DFT results

Within HISS, Nb2Tl (I4/mmm) is found to have an electronic DOS in a window of about ±0.2 eV centered on the Fermi energy of 0.462 states/eV per atom and an average vF of 5.679 10⁵ m/s.
NiCo2SiGe (P-6m2) was studied in revTPSS, where its electronic DOS in a window of about ±0.2 eV centered on the Fermi energy equals 0.877 states/eV per atom.
Within HISS+SOC, W3N2 (R-3c) is found to have an atomic volume of 11.1 Å3/atom.
AgPS (Pnma) (at p = 3 GPa) was studied in LDA, where its atomic volume equals 18.9 Å3/atom.